Calculated properties

CaSc2ZrO6 (space group R-3) was studied in HSE06 hybrid DFT, where its electron effective mass equals 1.47 mₑ.